Calculated properties

According to r2SCAN meta-GGA, the neutral point defect Y_{Pd} in orthorhombic Y2PdAuAl4 (Amm2) (32 atoms per supercell, pure elements as reference) has a formation energy of 4.4 eV.

At the DFT (PBEsol) level, the neutral point defect V_{Ti} in orthorhombic Ti2Rh5Si (Pbam) (32 atoms per supercell, pure elements as reference) shows a formation energy of 4.0 eV.

At the SevenNet-l3i5 (machine-learned potential) level, the neutral point defect H_{i} in monoclinic Ga5AlAs2Sb4 (Cm) (36 atoms per supercell, pure elements as reference) shows a formation energy of 1.2 eV.

According to DFT (PBEsol), the neutral point defect Y_{Fe} in hexagonal YFe3Ni2 (P6/mmm) (36 atoms per supercell, pure elements as reference) has a formation energy of 1.3 eV.

According to HSE06 hybrid DFT, the neutral point defect V_{Pd} (site 3 of 5) in tetragonal ZrTiPd14 (P4/mmm) (32 atoms per supercell, pure elements as reference) (remark: doubtful: it includes the strain energy of another functional's geometry) has a formation energy of 1.7 eV.

At the MACE-MPA-0 (machine-learned potential) level, the neutral point defect v_{Ti} (6-fold site) in monoclinic Ti10VSb5 (C2) (32 atoms per supercell, pure elements as reference) shows a formation energy of 1.2 eV.

According to DFT (PBEsol), a neutral Na vacancy in NaBa3IrO6 (R-3c) (44-atom cell, from the pure elements) has a formation energy of 2.4 eV.

According to rev-vdW-DF2, the neutral point defect V_{Mg} (12-fold site) in triclinic MgPd4As2 (P1) (28 atoms per supercell, pure elements as reference) (remark: doubtful: it includes the strain energy of another functional's geometry) has a formation energy of 1.5 eV.

According to r2SCAN+D3(BJ), the neutral point defect V_{Sc} (5-fold site) in trigonal Sc10As3Se3 (P31m) (48 atoms per supercell, pure elements as reference) has a formation energy of 1.5 eV.

According to MACE-MPA-0 (machine-learned potential), the neutral point defect Sb_{Hf} (4-fold site) in orthorhombic Hf5Sb3 (Fmmm) (32-atom supercell, Hf-rich conditions) has a formation energy of 3.8 eV.

At the r2SCAN+SOC level, the neutral point defect Ti_{Zr} in rhombohedral Ti4Zr2C5 (R-3m) (33 atoms per supercell, pure elements as reference) (remark: doubtful: it includes the strain energy of another functional's geometry) shows a formation energy of 0.7 eV.

According to DFT (PBEsol), the neutral point defect V_{Ni} (next to 6 Fe and 6 Ni) in rhombohedral Fe3PtNi4 (R-3m) (32 atoms per supercell, pure elements as reference) has a formation energy of 2.0 eV.